[DFT (PBEsol)] amorphous SiO2 with a surface OH density of 4.1 nm⁻², band of the skeletal bend at N bonded to two C and Si (mixed with the skeletal bend at Si bonded to two C, N and O; one mode per cell) at the reacting site after the step O-H* + SiMe3(NMe2) → O-SiMe2(NMe2)* + CH4, cell area 1.5 nm² (remark: not checked against measurements; one small patch, and a learned potential made the glass; the product may have lower forms; less sure, as it couples to atoms that were held; rough, from few k-points): per-cell infrared absorption intensity summed over x and y in the surface plane = 200 km/mol
[r2SCAN+rVV10] otherwise H-covered Si(001)-2×1, band of the antisymmetric Si-H stretch of SiH3 bonded to Ge (2 modes per cell) at the reacting site after the step Si2H6(g) → SiH3* + SiH3* (at neighbouring atoms of two dimers in one row (bare Si and bare Ge)), 2.4 nm² cell (remark: not checked against measurements; this method's intensities are noisy on Si and Ge, and weak ones by twofold or more; the product may have lower forms): absolute IR intensity A per cell (E-field perpendicular to the surface) = 2.9 km/mol
[rev-vdW-DF2] β-Si3N4(0001) surface terminated with 6.0 NH2 and 6.0 NH per nm², band of the C-H stretch of CH3 bonded to N (the highest in wavenumber of 4 such; one mode per cell) at the reacting site after the step N-H* + Hf(NEtMe)4 → N-Hf(NEtMe)3* + HNEtMe, cell area 1.5 nm² (remark: not checked against measurements; the product may have lower forms): absolute IR intensity A per cell (E-field perpendicular to the surface) = 2.0 km/mol